Formula; Space group; Theory; Remark; Enthalpy of mixing ΔH_mix from the I4/mmm end members VAl3 and VZn3 [meV/atom]
V2AlZn5; C222; BLYP; doubtful: it includes the strain energy of another functional's geometry; 31.38
V2Al5Zn; Cmmm; BLYP; doubtful: it includes the strain energy of another functional's geometry; -12.16